DFT results

monoclinic YInBr6 (C2, #5), at 300 K by r²SCAN+rVV10 → phononic part of the thermal conductivity for heat flow along the crystallographic a axis 0.99 W/(m·K), LTC along the b-axis 0.95 W/(m·K), κL along c 0.49 W/(m·K)
Ba5SrO6 (C2/m) by r2SCAN → vib. free energy (50 K) 31 meV per atom, vib. free energy (100 K) 26 meV per atom, vib. free energy (200 K) 6 meV per atom, vib. free energy (298 K) -25 meV per atom, vib. free energy (600 K) -164 meV per atom, vib. free energy (1000 K) -406 meV per atom